Computed values

wurtzite GaN [P63mc], S on N's site next to Sc on Ga's site, charge +1, atom: Sc with 4 N at 2.03 to 2.44 Å and 1 S at 2.48 Å, part of the defect | PBEsol ΔSCF on r2SCAN geometries (remark: such values missed their lab check, which had only other elements) | Sc 2p BE shift referenced to the scandium-on-gallium defect with charge 0: 0.34 eV